formula	space group	case	theory	result
W2NbS6	-	nanosheet, biaxial strain ε∥ = -1%	PBEsol	electronic density of states near the Fermi level (within about 0.2 eV) 0.401 states/eV per atom; strain-induced change in total energy 3.421 meV/atom; average in-plane stress (tensile positive) -1.706 N/m
PtCoSi2	P2_1	(010)-plane biaxial strain: +2.25%	PBEsol	electronic density of states near the Fermi level (within about 0.2 eV) 0.377 states/eV per atom; strain-induced change in total energy 6.387 meV/atom; average of the two in-plane principal stresses (tension taken as positive) 3.240 GPa